1. Fe3Al2B2 (Cmmm): r2SCAN meta-GGA shear modulus of elasticity 123 GPa, E 298 GPa
2. VAl₂BeO₆ (Pnma, #62): r²SCAN+U V/N 8.6 Å³/atom
3. TiFeAl2 (I4/mmm): r2SCAN meta-GGA density 4.61 g cm⁻³, energy relative to the most stable decomposition products 158 meV per atom, E_coh per atom 4.36 eV/atom, DOS at the Fermi level 0.54 per eV per atom
4. Zn₃Sc (R-3m, #166), no spin: r2SCAN meta-GGA density 6.23 g cm⁻³, E_coh per atom 2.45 eV/atom, DOS at the Fermi level 0.578 per eV per atom
5. GaSi₃N₅ (P6₃/m, #176): r2SCAN meta-GGA density 3.91 g cm⁻³, energy relative to the most stable decomposition products 125 meV per atom, E_coh per atom 5.55 eV/atom
6. RhTlO₃ (Fd-3m, #227): r2SCAN meta-GGA density 9.13 g cm⁻³, energy relative to the most stable decomposition products 13 meV per atom, E_coh per atom 4.07 eV/atom, DOS at the Fermi level 0.10 per eV per atom
7. Cu₅Co₃Ca (P6/mmm, #191): r2SCAN meta-GGA ΔE_f 0.11 eV/atom
8. CuOsO3 (I4122): r²SCAN+U stabilisation energy of the lowest-energy order found (collinear or non-collinear) with respect to the candidate's own magnetic order 0.0 meV per magnetic atom, energy gain of noncollinear order at fixed geometry 0.0 meV per magnetic atom, energy gain of noncollinear order over the lowest collinear state 0.0 meV per magnetic atom, noncoplanar energy gain ΔE vs. the lowest collinear or coplanar spin arrangement 0.0 meV per magnetic atom, stabilization energy of the lowest collinear or noncollinear state relative to the ferromagnet 267 meV per magnetic atom, magnetisation μ₀M with spins free to rotate 0.00 T